## NiCoKF6 (Imma)
PBE+U results
volume per atom: 15.0 Å³/atom

## HgK2SiTe4 (I-42m), [001] axis strained uniaxially by +1.5%
DFT-r2SCAN results
volume per atom: 34.1 Å³/atom

## ZrCoCu4 (F-43m)
MACE-MPA-0 (machine-learned potential) results
polycrystalline longitudinal elastic wave velocity vl: 5.309 km/s
shear sound speed (polycrystalline): 2.765 km/s
elastic-constant Debye temperature TD: 389.0 K

## U3O8 (Cmmm)
DFT-PBEsol results
maximum spin magnetic moment on a single atom: 0.598 Bohr magnetons